Simulation summary

Crystal, Case, Theory, Remark, Harmonic wavenumber [cm-1]
α-quartz SiO₂(101̄0) with 7.6 vicinal silanols per nm², "gain peak (mostly the antisymmetric deformation of CH3 bonded to Si) in the infrared difference spectrum (after less before, reacting groups only, field normal to the surface, 20 cm-1 line width) of the step O-H* + SiMe3(NMe2) → O-SiMe3* + HNMe2, cell covering 1.3 square nanometres", r2SCAN+rVV10, such values missed their lab check in r2SCAN+rVV10; the product may have lower forms, 1460